Calculated properties

Crystal, Space group, Method, Result
CuAl2-type dichromium boride, -, r2SCAN+rVV10, formation energy -0.24 eV/atom
TiPtCuAu, I4̄m2, PBEsol, density of states within about 0.4 eV of the Fermi level 0.734 states/eV per atom; spin polarisation near the Fermi level 7.83 %; largest spin moment on one atom 0.208 μB